Bi3AsTe3 (P21/m) / MVS / directionally averaged hole effective mass (harmonic mean) 0.727 m_e